First-principles data

BaTiO₃ with the perovskite structure, P4mm phase under (001) epitaxial strain to match SrVO₃ / HSE06 on r²SCAN+rVV10 geometries (remark: not checked against measurements) / computed band gap 3.48 eV
polar o-Hf₀.₅Zr₀.₅O₂ with 6.25% of the cations replaced by Sc and 1.56% of the O sites left vacant as compensation, Hf₁₅Zr₁₅Sc₂O₆₃ SQS (one configuration), (001) film strained biaxially by +2%, collective polarization reversal with role reversal of polar and spacer layers / HSE06 on r²SCAN+rVV10 geometries / computed band gap (at the transition state) 5.13 eV
monoclinic Hf₀.₅Zr₀.₅O₂, space group P21/c, with Sc on 6.25% and Ta on 6.25% of cation sites, 0 GPa, Hf₁₄Zr₁₄Sc₂Ta₂O₆₄ quasirandom supercell, single configuration / HSE (remark: not checked against measurements) / computed band gap (counting any defect levels) 5.17 eV
tetragonal (P42/nmc) HfO2 with Sm on 12.5% of the cation sites and compensating vacancies on 3.12% of the O sites, stress-free, one quasi-random Hf28Sm4O62 cell / HSE (remark: not checked against measurements; the tetragonal cell is distorted, and is tetragonal only on average; nearer to cubic than to tetragonal; 4f levels left out) / computed band gap (counting any defect levels) 5.96 eV
Y,F-codoped monoclinic ZrO₂ (P21/c) with Y on 3.12% of cation sites and F on 1.56% of anion sites, 0 GPa, Zr₃₁YO₆₃F quasirandom supercell, single configuration / HSE (remark: not checked against measurements) / computed band gap (counting any defect levels) 5.34 eV
Mg and Ge co-doped wurtzite AlN (4.17% and 4.17% of cation sites, respectively), 0 GPa, Al₄₄Mg₂Ge₂N₄₈ quasirandom supercell, single configuration / HSE (remark: this method missed its lab check) / computed band gap (counting any defect levels) 5.14 eV
polar o-Hf₀.₂₅Zr₀.₇₅O₂ with 12.5% of the cations replaced by Gd and 3.12% of the O sites left vacant as compensation, 0 GPa, Zr₂₁Hf₇Gd₄O₆₂ quasirandom supercell, single configuration / HSE (remark: not checked against measurements; the polar phase is strongly distorted; a more distorted form of the stress-free polar phase is lower; 4f levels left out) / computed band gap (counting any defect levels) 5.21 eV
Ce-doped m-Hf₀.₅Zr₀.₅O₂ (P21/c), 12.5 cat% Ce, ε_xx = ε_yy = -2% referred to the polar phase's (001) plane, this phase's own lowest-energy orientation, one SQS realization, Hf₁₄Zr₁₄Ce₄O₆₄ / LDA (remark: not checked against measurements; the monoclinic phase is strongly distorted) / computed band gap (counting any defect levels) 2.31 eV